| Crystal | Space group | Method | Remark | Ratio of the lattice thermal conductivity in r2SCAN with dispersion forces at 300 K in the best direction to that in the worst | Lattice thermal conductivity in r2SCAN with dispersion forces at 300 K in the worst direction [W/(m K)] | Mean lattice thermal conductivity at 300 K by the Boltzmann equation in r2SCAN [W/(m K)] |
|---|---|---|---|---|---|---|
| trigonal LiGaGe2Si5As2 | No. 156 | Boltzmann equation in r2SCAN+rVV10 | without scattering by electrons | 9.6 | 2.18 | 14.60 |